Calculated properties

Q: What does DFT (r2SCAN) give for a neutral As vacancy (site 2 of 2) in Sr3Ga2As4 (C2/c) (36-atom cell)?
A: The maximum host-atom displacement is 0.347 Å.

Q: What does HISS give for a sheet of VSnS₄ (C2/m) (1 ML) (remark: doubtful: the cells may be in different spin or electronic states, so their differences needn't come from the stated change)?
A: The largest local spin magnetic moment μ_spin is 1.086 μB.

Q: What does revTPSS give for lead replacing aluminum (Pb_Al) in V₃Al₂C (P4₁32) (1 of 8 replaced)?
A: The mean density of states in a window of roughly ±0.4 eV centred on E_F is 0.568 states/eV per atom.

Task: estimate the hybrid DFT (HSE06) result for the (10-10) surface of K2HfH6 (P-62m) (5.4 Å film).
Answer: height difference between the highest and lowest nuclei in the film 3.443 Å and shortest nearest-neighbor distance 1.950 Å